Simulation summary

Ti incorporated on the Si sublattice in beta-silicon nitride (space group P63/m) (in its lowest form at each charge) was studied in DFT-HSE06 (remark: not checked against measurements), where its formation energy relative to the unstrained crystal at -1.5% hydrostatic volume strain, defect charge 0 equals 169 meV, its formation energy relative to the unstrained crystal at +1.5% hydrostatic volume strain, defect charge 0 equals -166 meV, its change in defect formation energy at -2% biaxial strain in the (001) plane for charge state 0 equals 249 meV, its change in defect formation energy at +2% biaxial strain in the (001) plane for charge state 0 equals -297 meV, its strain-induced shift in formation energy for the lowest-energy defect orientation, uniaxial stress along [100], -1% strain, q = 0 equals 18 meV and its strain-induced shift in formation energy for the lowest-energy defect orientation, uniaxial stress along [100], +1% strain, q = 0 equals -71 meV.
The reaction O-[C4H12NSi]* + Hf(NMe2)4 → O-Hf(NMe2)3* + [C4H12NSi]NMe2 (Hf(NMe2)4 = tetrakis(dimethylamido)hafnium) at a full inhibitor layer of bis(dimethylamino)dimethylsilane (bound by SiMe2(NMe2)2 + H* → SiC4H12N* + C2H7N; 1.7 per nm²), less one molecule per cell, on amorphous HfO2 with 6.7 OH per nm² (1.19 nm² cell) was studied in r2SCAN+rVV10 (remark: not checked against measurements; one patch of a glass that a learned potential made; other bonds change too; the separated products may be too high), where its reaction energy between isolated reactants and isolated products equals -0.28 eV.
Within r2SCAN+rVV10, the reaction NH2* → NH* + H* (decomposition of an adsorbed fragment; the group's H moves to a surface Si atom that is two bonds from its site) at two neighbouring atoms of a step's edge (Si-NH2 and bare Si) on otherwise H-covered 4H-SiC(000-1) with bilayer steps (2.62 nm² cell) is found to have a Bader charge of the reacting Si atom at the transition state of 2.65 e, a Bader charge of the reacting N atom at the transition state of -1.36 e and a Bader charge of the reacting H atom at the transition state of -0.35 e.
the CF3CH(O)CF3 + H⁻ channel of DEA to gaseous (CF3)2CHOH (parent molecule: hexafluoroisopropanol) was studied in B2GP-PLYP-D3(BJ)//ωB97X-D3(BJ) (remark: not checked against measurements), where its 0 K thermochemical threshold energy equals 4.09 eV.
one F atom replacing one O atom in amorphous In-Ga-Zn oxide (In:Ga:Zn atomic ratio 1:1:2) (at an O site originally bonded to Zn at 1.92 Å, Zn at 1.95 Å, In at 2.11 Å, Fermi level at the conduction band minimum, against ½F2 and ½O2) was studied in HSE06 (relaxed in HSE06) (remark: a learned potential made the glass; not checked against measurements; one site in one model), where its E_form, charge state +1 equals -0.97 eV.
isolated Ru atom on defective free-standing ML 1H-WS2 (one V_S, upper S sublayer) (where it lands from above, in a periodic sheet of 80 atoms) was studied in HSE06+rVV10 on r2SCAN+rVV10 geometries, where its E_HOMO − E_vac (atom side) equals -5.79 eV and its E_LUMO vs. vacuum level on the side with the atom equals -3.74 eV.
Within r2SCAN ΔSCF, an O atom (of a hydroxyl; neighbours Zn at 2.03 Å (which has 4 O), In at 2.19 Å (5 O), Zn at 2.42 Å (5 O); H at 0.977 Å; 0.98 Å from the defect) at interstitial H (charge +1; as a hydroxyl; nearest metals Ga at 2.3 Å, Zn at 2.5 Å, Zn at 2.5 Å, In at 2.6 Å and Zn at 2.7 Å) in amorphous InGaZnO4 (remark: a learned potential made the glass; without the cell's charged background, about 0.2 eV higher per unit of positive charge) is found to have a XPS chemical shift ΔE_b of the O 1s level relative to its mean in the defect-free film of 1.42 eV.
the gas-phase dissociation ZnMe(SiH3) → ZnMe + SiH3 was studied in CCSD(T)//ωB97X-D3(BJ) (remark: not checked against measurements), where its BDE at 0 K equals 3.02 eV.